| Compound | Symmetry | Case | Functional | Remark | Result |
|---|---|---|---|---|---|
| GaBP2 | P3m1 | (11-20) surface, 5.3 Å film | HSE06@PBE | - | computed energy band gap 0.75 eV |
| Ti2NCl | P-6m2 | (11-20) surface, 7.5 Å film | PET-OMAD-S (machine-learned potential) | - | surface energy per unit area 1.15 J m⁻² |
| monoclinic hafnium tin sulfide (HfSnS4) | P2/m | Nb-for-Hf substitution, under +1.5% of biaxial strain in the (100) plane ({0001} on the underlying hexagonal axes), 1 in 4 | DFT (r2SCAN) | doubtful: it includes the strain energy of another functional's geometry | substitution energy E_sub 2.10 eV |
| orthorhombic Fe-Co-Pt compound Fe7Co5Pt2 | Cmmm | - | EAM (force field) | doubtful: it relaxed to a cell whose proportions differ from the given one's by over 8% | cell volume per atom 11.6 Å3/atom |
| trigonal magnesium zinc telluride (MgZn2Te3) | P3m1 | (11-20) slab, 8.9 Å film | DFT-PBEsol | - | conduction band minimum below the vacuum level 3.58 eV |
| monoclinic GeSi2N4 (010) | P21/m | 4.5 Å film | DFT (LDA) | - | E_vac − E_VBM 6.05 eV |
| rhombohedral CdSnPAs (11-20) | R3m | 6.4 Å film | DFT-PBE | - | D(E) averaged from about 0.2 eV below to about 0.2 eV above EF 0.349 states/eV per atom |
| H2Al2SO3 | - | neutral Al vacancy (4-fold site) in a sheet, 32-atom cell | HSE06@PBE | - | computed largest spacing between adjacent energy levels near the Fermi level 3.253 eV; computed energy gap between occupied and unoccupied states 1.003 eV; net magnetic moment of the simulation cell (spin only) 1 Bohr magnetons; largest single-site spin moment (m_max) 0.188 Bohr magnetons |